Calculated properties

When Co$_{2}$Fe$_{3}$GeMn$_{6}$ in Cmmm, #65 is calculated with DFT (r2SCAN) (remark: doubtful: it includes the strain energy of another functional's geometry), the energy of mixing ΔE$_{mix}$ (reference states: Mn$_{6}$Co$_{5}$Ge and Mn$_{6}$Fe$_{5}$Ge, both in space group Cmmm) is -4.450 meV/atom.